Calculations on a surface Ga atom (bonded to 3 As, and to P of the adsorbate; 0.5 Å below the adsorbate-free surface's top heavy atom) beside intact adsorbed PH3 on bare GaAs(110) (coverage 0.74 per nm²) with r²SCAN ΔSCF on r²SCAN+rVV10 geometries (remark: its lab check passed, but had no case like this; its calibration, in a metal, may not carry over) yield a BE(Ga 2p3/2) relative to E_vac of the surface prior to adsorption (single-line experimental calibration) of 1121.93 eV. Calculations on a surface Ga atom (bonded to 5 O; 1.8 Å below the adsorbate-free surface's top heavy atom) beside reacted WF6 (split into F5W (on Ga and O) and F (on Ga)) on beta-Ga2O3 (010) (clean surface) (coverage 0.73 per nm²) with r²SCAN ΔSCF on r²SCAN+rVV10 geometries (remark: its lab check passed, but had no case like this; the surface is metastable, as it has a lower form; its calibration, in a metal, may not carry over; other products may be lower) yield a BE(Ga 2p3/2) relative to E_vac of the surface prior to adsorption (single-line experimental calibration) of 1123.49 eV. Calculations on a Ga atom (bonded to 3 Cl, and to 3 O of the surface) of intact adsorbed GaCl3 on bare α-Al2O3(0001) (coverage 0.73 per nm²) with HSE06 ΔSCF on r²SCAN+rVV10 geometries (remark: its lab check passed, but had no case like this; its calibration, in a metal, may not carry over) yield a BE(Ga 2p3/2) relative to E_vac of the surface prior to adsorption (single-line experimental calibration) of 1124.19 eV.